DFT results

| Formula | Space group | lab value | Theory | Remark | Calculated band gap [eV] |
|---|---|---|---|---|---|
| CsErZnTe3 | Cmcm | band gap 2.12 eV (orthorhombic, approximate) | r²SCANh | 4f levels left out | 2.28 |